formula  space group  system  functional  remark  defect formation energy [eV]
ordered CuInS₁.₅Se₀.₅  C2  neutral Se antisite on the S site (Se_S) (site 1 of 2), 32-atom supercell, referenced to the pure elements  DFT-PBEsol  -  0.28
ordered Mo₀.₅W₀.₅STe  P6̄m2  neutral W vacancy (V_W), -0.75% biaxial epitaxial strain on (0001) (ordered-phase indexing), 24-atom simulation cell, elemental phases as reference  PBE+D3(BJ)  -  5.61
phenacite-type germanium nitride  -  neutral Ge vacancy (V_Ge), 28-atom supercell, Ge-rich conditions  DFT-PBEsol  doubtful: it includes the strain energy of another functional's geometry  9.42
TaNb3P4  C2  neutral P-on-Ta antisite, 32-atom cell, from the pure elements  DFT-PBEsol  -  4.29